Simulation summary

Calculations on CsBiSbF7 (P1) with DFT-r2SCAN yield a crystal density of 5.07 g/cc, an energy above the convex hull of competing phases of 35 meV/atom and an E_coh of 3.83 eV/atom.

With HSE06+D3, we obtain for alpha-ZrNI (Pmmn) a total magnetic moment per atom of 0.00 μB per atom.

Calculations on Ta2PdS6 (C2/m) with optB86b-vdW yield a total magnetic moment per atom of 0.00 μB per atom.

With r2SCAN+rVV10, we obtain for OsSb2 (Pnnm) (no spin) a crystal density of 11.19 g/cc and an E_coh of 4.79 eV/atom. When OsSb2 (loellingite, Pnnm) is measured, the density is 11.45 g/cm³.

With DFT-r2SCAN, we obtain for DyPt2Ga2 (P4/nmm) (remark: 4f levels left out) a calculated band gap Eg of 0.00 eV.

With r2SCAN+rVV10, we obtain for Li2TeO3 (P21/c) an electron density-of-states effective mass of 3.99 mₑ, a m*e along the lightest axis of 1.17 mₑ, a heaviest principal electron mass of 2.27 mₑ, a vertical energy gap from the conduction band edge to the next band up of 0.19 eV, a density of states effective mass of holes mdh of 2.81 mₑ and a lowest hole effective mass in any crystal direction of 1.63 mₑ.

Calculations on CuSn3S8 (P-3m1) with DFT-PBEsol yield a mean atomic volume of 19.9 Å^3/atom.

With r2SCAN+rVV10, we obtain for K3Pd3H7 (Pmmm) an E_f of -0.26 eV/atom.